| crystal | symmetry | functional | remark | result |
|---|---|---|---|---|
| PbAu2ZnGa | P3m1, No. 156 | HSE06 hybrid DFT | without LO-TO splitting | top zone-centre optical mode 154 cm⁻¹ |
| Nb5Mo | Cmmm | r2SCAN meta-GGA | - | electronic density of states near the Fermi level (within about 0.4 eV) 1.148 states/eV per atom |